Compound, System, Theory, Remark, Result
"nickel incorporated on aluminum sites at the Σ9 symmetric tilt GB (plane (221), rotation axis [1-10]) in CsCl-type NiAl", 1.35 solute atoms/nm², PBEsol + Landauer transport, the same calculation in r2SCAN missed its lab check on pure metals' clean boundaries; a lower structure may exist; may not be converged, change in specific resistance relative to the clean grain boundary 0.070 fΩ m²; ASR (area-specific resistance) 1.13 fΩ m²; mean electron reflectivity 54.6 %; conductance per area from the Landauer formula 0.4835 ×10¹⁵ S/m²
L12 Al₃Sc Σ5 (210)[001] STGB containing S substituted for Al, 0.89 solute atoms/nm², LAK + Landauer transport, the same calculation in r2SCAN missed its lab check on pure metals' clean boundaries; may not be converged, change in specific resistance relative to the clean grain boundary 0.22 fΩ m²; ASR (area-specific resistance) 1.79 fΩ m²; mean electron reflectivity 50.6 %; conductance per area from the Landauer formula 0.2836 ×10¹⁵ S/m²
Ag at the Σ17 (410)[001] symmetric tilt grain boundary in fcc Cu, "substitutional solute on the Cu site, 3.79 atoms nm⁻²", PBEsol + Landauer transport, the same calculation in r2SCAN missed its lab check on pure metals' clean boundaries; may not be converged, change in specific resistance relative to the clean grain boundary 0.029 fΩ m²; ASR (area-specific resistance) 0.157 fΩ m²; mean electron reflectivity 15.2 %; conductance per area from the Landauer formula 0.9658 ×10¹⁵ S/m²
Mn at the Σ11 (113)[1-10] symmetric tilt grain boundary in fcc Ir, "substituting for Ir, 2.72 solute atoms per nm²", LDA + Landauer transport, the same calculation in r2SCAN missed its lab check on pure metals' clean boundaries; what a magnetic solute adds depends strongly on the functional; may not be converged, change in specific resistance relative to the clean grain boundary 0.076 fΩ m²; ASR (area-specific resistance) 0.352 fΩ m²; mean electron reflectivity 42.0 %; conductance per area from the Landauer formula 1.193 ×10¹⁵ S/m²
Si at the Σ5 (310)[001] symmetric tilt grain boundary in fcc Al, "substituting for Al, 3.96 solute atoms per nm²", PBEsol + Landauer transport, the same calculation in r2SCAN missed its lab check on pure metals' clean boundaries; may not be converged, change in specific resistance relative to the clean grain boundary 0.012 fΩ m²; ASR (area-specific resistance) 0.330 fΩ m²; mean electron reflectivity 33.3 %; conductance per area from the Landauer formula 1.011 ×10¹⁵ S/m²
Cl at the (11-22)[1-100] symmetric tilt grain boundary in hcp Ru, "substituting for Ru, 1.06 solute atoms per nm²", r2SCAN + Landauer transport, this method missed its lab check on pure metals' clean boundaries; may not be converged, change in specific resistance relative to the clean grain boundary 0.095 fΩ m²; ASR (area-specific resistance) 0.486 fΩ m²; mean electron reflectivity 45.0 %; conductance per area from the Landauer formula 0.9245 ×10¹⁵ S/m²
phosphorus at a Σ3 (110) twist grain boundary in body-centered cubic molybdenum, "substitutional solute on the Mo site, 1.19 atoms nm⁻²", PBEsol + Landauer transport, the same calculation in r2SCAN missed its lab check on pure metals' clean boundaries; may not be converged, change in specific resistance relative to the clean grain boundary 0.158 fΩ m²; ASR (area-specific resistance) 0.899 fΩ m²; mean electron reflectivity 51.8 %; conductance per area from the Landauer formula 0.5765 ×10¹⁵ S/m²
B impurity in the coherent twin boundary (Σ3 [1-10](111) symmetric tilt) of FCC Rh, "interstitial segregant, 1.33 atoms/nm² of boundary", r2SCAN + Landauer transport, this method missed its lab check on pure metals' clean boundaries; the solute hardly binds there; the solute's site lies off the boundary plane; may not be converged, change in specific resistance relative to the clean grain boundary 0.0257 fΩ m²; ASR (area-specific resistance) 0.0994 fΩ m²; mean electron reflectivity 18.0 %; conductance per area from the Landauer formula 1.814 ×10¹⁵ S/m²
tin replacing molybdenum at a (112)[1-10] symmetrical tilt boundary in C11b MoSi₂, 2.44 solute atoms/nm², r2SCAN + Landauer transport, "this method missed its lab check on pure metals' clean boundaries; may not be converged; sensitive to the cell, as the crystal has few channels", change in specific resistance relative to the clean grain boundary -4.5 fΩ m²; ASR (area-specific resistance) 10.4 fΩ m²; mean electron reflectivity 57.4 %; conductance per area from the Landauer formula 0.05538 ×10¹⁵ S/m²
interstitial nitrogen at the Σ3 (112)[1-10] symmetric tilt grain boundary in RuAl with the CsCl structure, 4.59 solute atoms/nm², PBEsol + Landauer transport, the same calculation in r2SCAN missed its lab check on pure metals' clean boundaries, change in specific resistance relative to the clean grain boundary 1.26 fΩ m²; ASR (area-specific resistance) 1.88 fΩ m²; mean electron reflectivity 72.0 %; conductance per area from the Landauer formula 0.3829 ×10¹⁵ S/m²
P substituted for Si at the (131) twin boundary in TiSi₂ (C54 structure), "areal solute density 1.37 atoms/nm², lattice parameters ordered a < b < c", LAK + Landauer transport, the same calculation in r2SCAN missed its lab check on pure metals' clean boundaries; may not be converged, change in specific resistance relative to the clean grain boundary 0 fΩ m²; ASR (area-specific resistance) 1.90 fΩ m²; mean electron reflectivity 54.5 %; conductance per area from the Landauer formula 0.2860 ×10¹⁵ S/m²
Mn substituting for Cu at the (211) twin boundary in θ-CuAl2, 2.71 solute atoms per nm², LDA + Landauer transport, the same calculation in r2SCAN missed its lab check on pure metals' clean boundaries; may include another fault beside the boundary; what a magnetic solute adds depends strongly on the functional; the functionals differ on the solute's moment; may not be converged, change in specific resistance relative to the clean grain boundary 0.248 fΩ m²; ASR (area-specific resistance) 1.10 fΩ m²; mean electron reflectivity 52.4 %; conductance per area from the Landauer formula 0.4770 ×10¹⁵ S/m²
hydrogen at the asymmetric Σ75 (3 -4 0)/(2 -11 10) grain boundary with 52.2° misorientation in body-centered cubic tungsten, "putative ground state, 2.66 solutes/nm²", LAK + Landauer transport, the same calculation in r2SCAN missed its lab check on pure metals' clean boundaries, change in specific resistance relative to the clean grain boundary -0.001 fΩ m²; ASR (area-specific resistance) 2.00 fΩ m²; mean electron reflectance with the (3 -4 0) grain as the incident side 58.8 %; mean electron reflectance with the (2 -11 10) grain as the incident side 58.6 %; conductance per area from the Landauer formula 0.2928 ×10¹⁵ S/m²
sulfur substituted for nickel at the (110) twin boundary in MnP-structured NiSi, 1.47 solute atoms/nm², PBEsol + Landauer transport, the same calculation in r2SCAN missed its lab check on pure metals' clean boundaries; may not be converged, change in specific resistance relative to the clean grain boundary 0.37 fΩ m²; ASR (area-specific resistance) 1.52 fΩ m²; mean electron reflectivity 48.4 %; conductance per area from the Landauer formula 0.3183 ×10¹⁵ S/m²